Calculated properties

Neutral $\mathrm{V_{Ir}}$ in IrRhY$_2$ (P4/mmm, #123) (32-atom host supercell) was studied in r2SCAN, where its mean outward shift of the defect site's first shell of neighbours equals 0.000 Å and its largest shift of a host atom equals 0.011 Å.

$\mathrm{Hf_{In}}$ (site 2 of 2) in Ga$_5$In$_2$P$_7$ (Cm, #8) (1-in-4 replacement) was studied in PBEsol (remark: doubtful: it relaxed to a cell whose proportions differ from the given one's by over 8%), where its substitution energy equals 0.30 eV.

Rh5Pd (P4/mmm) was studied in vdW-DF (remark: doubtful: it includes the strain energy of another functional's geometry), where its energy of formation equals 0.08 eV per atom.

Al$_3$Ga$_2$La$_3$O$_{14}$Sn (P321, #150) was studied in PBEsol, where its energy of formation equals -2.86 eV per atom.